Calculations on IrPdGe in P-62m with SevenNet-l3i5 (machine-learned potential) (remark: without LO-TO splitting) yield a highest phonon wavenumber at q = 0 (without LO–TO splitting) of 268 cm^-1.

With GW (G₀W₀@PBE), we obtain for Al₄PSb₃ in No. 115 (under +1.5% shear between [001] and [110]) a calculated minimum direct band gap of 1.351 eV.

With GGA-PBEsol, we obtain for TaWTe4 in P-6m2 (remark: doubtful: it includes the strain energy of another functional's geometry) a formation energy from the elements of -0.17 eV atom⁻¹.

With SevenNet-l3i5 (machine-learned potential), we obtain for Li₂SbNbS₆ in No. 146 a formation energy from the elements of -0.63 eV atom⁻¹.